Computed values

SCAN+rVV10 run on MnFe3Co in Imm2, (100) surface, 6.0 Å film finished: DOS near EF (about ±0.2 eV) = 0.894 states/eV per atom, spin polarisation near the Fermi level = -49.81 %, highest spin moment of any atom = 3.791 μ_B
r2SCAN-L run on MgHfIr₂ in Fm-3m finished: DOS near EF (about ±0.2 eV) = 0.093 states/eV per atom